Simulation summary

- MoSi₂ (I4/mmm), cleavage fracture along a (001) sheet of H_i defects, C11b structure, 2.44 H per nm² or 1 per 4 primitive cells of the plane, neutral cell, cut between atomic planes 1.33 Å apart, with Si outermost on both sides, with H in the crystal before cleaving: DFT (r2SCAN) QTAIM atomic charge q(H) -0.63 e, d_min(H-Si) 1.787 angstrom, dilation normal to the plane of the sheet 0.01 angstrom